Calculated properties

crystal	space group	method	remark	result
intermetallic WMoPt$_2$	P4/mmm, #123	DFT (r2SCAN)	-	resistivity times mean free path, ρλ (in the basal plane) 7.120 10⁻¹⁶ Ω m²; resistivity times mean free path, ρλ (along c) 10.29 10⁻¹⁶ Ω m²
intermetallic Ti$_2$Zn	P6$_3$/mmc, #194	AM05	-	formation energy -0.10 eV/atom
intermetallic TaCu	P$\bar{6}$m2, #187	hybrid DFT (HSE06)	-	elastic Debye temperature 280.7 K
Au$_2$CdSSeSnTe$_2$	Cm, #8	PET-MAD-S 1.6 (machine-learned potential)	without LO-TO splitting	highest zone-center phonon 275 cm-1